First-principles data

RPBE run on single adatom of Hf at a step of type A (square microfacet) on Ag(111) (remark: the adatom is metastable, as it's lower once it enters or rearranges the surface) finished: ΔE(terrace → step foot) = -0.856 eV
RPBE run on single Fe adatom at a triangular-microfacet step edge (B step) on the (111) face of Pt finished: ΔE(terrace → step foot) = -0.602 eV
r²SCAN+rVV10 run on single Ir adatom at a B step (with a triangular microfacet) of fcc Co(111) (remark: the adatom is metastable, as it's lower once it enters or rearranges the surface) finished: ΔE(terrace → step foot) = -0.941 eV
r²SCAN+rVV10 run on single adatom of Zr at a step of type A (square microfacet) on Rh(111) (remark: the slab's magnetism may be an artefact) finished: ΔE(terrace → step foot) = -1.085 eV
PBEsol run on single Bi adatom at a triangular-microfacet step edge (B step) on the (0001) face of Ru finished: ΔE(terrace → step foot) = -0.606 eV
RPBE run on single adatom of Ta at a step of type A (square microfacet) on Re(0001) finished: ΔE(terrace → step foot) = -1.128 eV
RPBE run on Co adatom at a close-packed Nb(110) step (remark: functionals disagree on its spin; the slab's magnetism may be an artefact) finished: ΔE(terrace → step foot) = -0.528 eV
r²SCAN+rVV10 run on Hf adatom at a close-packed Mo(110) step (remark: the program warned about an electronic state; the slab's magnetism may be an artefact) finished: ΔE(terrace → step foot) = -1.068 eV
r²SCAN+rVV10 run on single adatom of Nb at a step of type A (square microfacet) on Pd(111) (remark: the adatom is metastable, as it's lower once it enters or rearranges the surface; the slab's magnetism may be an artefact) finished: ΔE(terrace → step foot) = -1.528 eV
RPBE run on single adatom of W at a step of type A (square microfacet) on Zr(0001) (remark: the adatom is metastable, as it's lower once it enters or rearranges the surface; the program warned about an electronic state; the slab's magnetism may be an artefact) finished: ΔE(terrace → step foot) = -1.381 eV